Calculated properties

Compound	Case	Method	Remark	√(C33^D/ρ) [km/s]
wurtzite GaN with B on 8.33% of the cation sites	(0001) film at +1% biaxial strain, one quasi-random Ga44B4N48 cell	DFT (r2SCAN)	not checked against measurements	8.19
GaN (wurtzite), Mg content 8.33% and Hf content 8.33% of cation sites	fully relaxed Ga40Mg4Hf4N48 supercell, one special quasi-random structure	r2SCAN+rVV10	not checked against measurements	7.32
Be-substituted wurtzite ZnO (8.33% cation-site substitution)	fully relaxed Zn44Be4O48 supercell, one special quasi-random structure	DFT (r2SCAN)	not checked against measurements	6.66
Y-substituted wurtzite GaN (33.3% cation-site substitution)	(0001)-oriented film at 0% biaxial strain, single Ga32Y16N48 special quasirandom structure	DFT (PBEsol)	not checked against measurements	6.34
Al0.75Sc0.25N (wurtzite), Zn content 2.08% and Zr content 2.08% of cation sites	fully relaxed Al34Sc12ZrZnN48 supercell, one special quasi-random structure	DFT-LDA	-	8.87
B-substituted wurtzite AlN (8.33% cation-site substitution)	(0001)-oriented film at 0% biaxial strain, single Al44B4N48 special quasirandom structure	DFT (r2SCAN)	not checked against measurements	11.23
AlN (wurtzite), Ca content 8.33% and Zr content 8.33% of cation sites	(0001)-oriented film at +1% biaxial strain, single Al40Ca4Zr4N48 special quasirandom structure	DFT (PBEsol)	not checked against measurements	9.01
Y-substituted wurtzite AlN (8.33% cation-site substitution)	(0001)-oriented film at -1% biaxial strain, single Al44Y4N48 special quasirandom structure	DFT (r2SCAN)	not checked against measurements	10.27